Cu2GeHgSe3Te (Cm); r2SCAN+rVV10; Cu-3d N(EF) per eV per Cu atom 0.015; Hg-5d N(EF) per eV per Hg atom 0.001; Ge-4s N(EF) per eV per Ge atom 0.001; Ge-4p N(EF) per eV per Ge atom 0.001; Te-5s N(EF) per eV per Te atom 0.00; Te-5p N(EF) per eV per Te atom 0.016
Ga4NiTb (Cmcm); r²SCAN; Tb-5d N(EF) per eV per Tb atom 0.42; Ni-3d N(EF) per eV per Ni atom 0.31; Ga-4s N(EF) per eV per Ga atom 0.048; Ga-4p N(EF) per eV per Ga atom 0.20
Fe8MnNb3 (R3m); r²SCAN; Nb-4d N(EF) per eV per Nb atom 1.26; Mn-3d N(EF) per eV per Mn atom 0.17; Fe-3d N(EF) per eV per Fe atom 0.49
Hf2PtRu (Cmcm); r²SCAN; Hf-5d N(EF) per eV per Hf atom 0.24; Ru-4d N(EF) per eV per Ru atom 0.17; Pt-5d N(EF) per eV per Pt atom 0.087
RhCu14Zn (Amm2); r²SCAN; Rh-4d N(EF) per eV per Rh atom 0.69; Cu-3d N(EF) per eV per Cu atom 0.13; Zn-3d N(EF) per eV per Zn atom 0.012
PdSe2 (palladium diselenide) (R-3m); r2SCAN+rVV10; Pd-4d N(EF) per eV per Pd atom 0.14; Se-4p N(EF) per eV per Se atom 0.24
cubic Laves phase Fe2Yb (Fd-3m); r²SCAN; Yb-5d N(EF) per eV per Yb atom 0.64; Yb-4f N(EF) per eV per Yb atom 0.67; Fe-3d N(EF) per eV per Fe atom 0.64
B2CaPd5 (Immm); r²SCAN; Ca-3d N(EF) per eV per Ca atom 0.083; Pd-4d N(EF) per eV per Pd atom 0.11; B-2p N(EF) per eV per B atom 0.26